- Ti5Si4 (Pnma): DFT-r2SCAN W_adh with Cu(111) (DFT, r²SCAN) 2.76 J m⁻², specific interfacial energy in contact with copper (111) using the r2SCAN functional 0.72 J m⁻², Wad/W_coh with Cu(111) (r2SCAN) 0.88
- Ta3CN2 (P-62m), partner: Cu(111), face: (0 0 1): DFT-r2SCAN W_adh with Cu(111) (DFT, r²SCAN) 4.02 J m⁻², Wad/W_coh with Cu(111) (r2SCAN) 1.28
- Hf5ZnB8 (R-3m), partner: Cu(111): DFT-r2SCAN W_adh with Cu(111) (DFT, r²SCAN) 3.77 J m⁻², Wad/W_coh with Cu(111) (r2SCAN) 1.20